Computed values

crystal & space group & case & functional & remark & result \\
\hline
PtLa$_{2}$Si$_{2}$ & C2/m, No. 12 & neutral $\mathrm{V_{Si}}$ (9-fold site), calculated in a cell of 30 atoms & r²SCAN+SOC & - & density of states within about 0.4 eV of the Fermi energy 0.642 states/eV per atom \\
SrPd2GaSn & P4/nmm & (100) surface, 6.9 Å film & PBEsol & - & work function φ 3.69 eV \\
Ag3CuIn3 & P63/mmc & (10-10) surface, 14.4 Å film & HSEsol & - & density of states within about 0.2 eV of the Fermi energy 0.315 states/eV per atom \\
Zn$_{5}$PdPt$_{4}$(110) surface & P4/mmm, No. 123 & slab thickness = 6.0 Å & r²SCAN+SOC & doubtful & density of states within about 0.2 eV of the Fermi energy 0.299 states/eV per atom \\